Simulation summary

## ZnCdMg2Se4 [R3m]
LDA results
calculated E_g (direct): 1.201 eV